DFT results

At the HSE06 hybrid DFT level, Zn<sub>2</sub>SnGeAs<sub>4</sub> (space group I-4) shows a theoretical direct band gap of 0.826 eV.
At the r2SCAN meta-GGA level, neutral antisite palladium on the hafnium sublattice (Pd<sub>Hf</sub>) (site 1 of 3) in Hf<sub>5</sub>Co<sub>4</sub>Pd (space group P4/mmm) (40-atom supercell) (remark: doubtful) shows a M<sub>tot</sub> per cell of 12.74 μ_B.